First-principles data

We ran HSE06 on r2SCAN geometries on an In atom (neighbours O at 2.05, 2.11, 2.12, 2.27 and 2.33 Å; nearest metal Zn at 3.10 Å; 2.47 Å from the defect) at interstitial H (charge 0; as H on metal; nearest metals Zn at 1.8 Å, Zn at 2.4 Å, Ga at 2.4 Å, In at 2.5 Å and In at 2.9 Å) in a-InGaZnO4 (remark: a learned potential made the glass; this method's Ga and In couplings were 30 to 70% too small in two measured radicals; the isotropic part lacks core polarization; this form is never the stable one in HSE06) and found that its A_iso(¹¹⁵In) is -96.0 MHz, its principal ¹¹⁵In hyperfine coupling constant of least magnitude is -89.0 MHz, its ¹¹⁵In A-tensor principal value (middle by absolute value) is -99.0 MHz and its largest-magnitude principal value of the ¹¹⁵In hyperfine tensor is -101 MHz.